Formula & Symmetry & Case & Theory & Result \\
\hline
Sr3IrO6 & P21/c & - & HSE & calculated electronic band gap 1.96 eV \\
orthorhombic Pd$_5$Au$_3$ & C222, no. 21 & - & r²SCAN & density 14.68 g cm⁻³; decomposition energy ΔE$_d$ (compound minus competing phases) 6 meV per atom; energy of cohesion 3.92 eV per atom; D(E$_F$) 1.04 per eV per atom \\
LiBa5Nb4O15 & R-3m & - & r²SCAN & density 6.23 g cm⁻³; decomposition energy ΔE$_d$ (compound minus competing phases) 2 meV per atom; energy of cohesion 6.34 eV per atom; D(E$_F$) 0.11 per eV per atom \\
MgZn2-type Li$_2$Ca & - & - & vdW-DF-cx & density 1.08 g cm⁻³; decomposition energy ΔE$_d$ (compound minus competing phases) -19 meV per atom; D(E$_F$) 0.68 per eV per atom \\
trigonal ordered Mg$_{0.125}$Zn$_{0.875}$O(21-30) slab & P3m1, no. 156 & - & r²SCAN & surface energy γ 1.22 J/m2 \\
orthorhombic bismuth indate & Pna2$_1$, no. 33 & - & r²SCAN & r2SCAN-BTE phonon thermal conductivity at 300 K, maximised over all directions 3.35 W/m·K \\
tetragonal Hf$_8$N$_5$ & P-4m2, no. 115 & - & r²SCAN & E$_{form}$ -1.48 eV per atom \\
tetragonal SmNiSb$_2$(102) slab & P4/nmm, no. 129 & no spin & r²SCAN & surface energy γ 0.92 J/m2 \\
rhombohedral Ag$_2$ZrTeO$_6$ & R-3, no. 148 & - & a learned potential, quasi-harmonic to first order, on a structure that the potential relaxed and DFT didn't & MLIP-predicted c-axis CTE at 300 K 6.4 10⁻⁶/K \\
CsCuCdS2 & I-4m2 & - & HSE & net spin moment 0.00 μB/atom \\
tetragonal Ga$_2$SiTe & I-42d, no. 122 & - & PBEsol, with HSE06's band energies & electron mobility μ$_n$ parallel to c (tetragonal, trigonal or hexagonal symmetry) 130 cm²/(V s) \\
hexagonal Zr$_6$PtSb$_2$ & P-62m, no. 189 & - & r²SCAN & B$_0$ 125 GPa \\